Simulation summary

Within DFT-PBEsol, TaMnFe2OsGe in Cmc21 is found to have a magnetic polarization (J = μ_0M) from PBEsol of 1.03 T.
Within DFT-PBEsol, CrPoBr in P21/m is found to have a magnetic polarization (J = μ_0M) from PBEsol of 0.00 T.